## Ta₃MoSe₆Te₂ in Pmm2, No. 25
r2SCAN+D3(BJ) results
average volume per atom: 23.2 Å^3/atom

## MgGeS₂ in P4/mmm, No. 123
DFT (LDA) results
average volume per atom: 17.8 Å^3/atom